DFT results

When CH3CH2I* → C2H5* + I* on Rh(111) already carrying 3.0 × 10¹⁴ CH2CHCH2/cm² (1.01 nm² of surface per periodic cell) is calculated with rev-vdW-DF2 (remark: not checked against measurements), the reaction energy at infinite separation of the adsorbed species is -1.36 eV.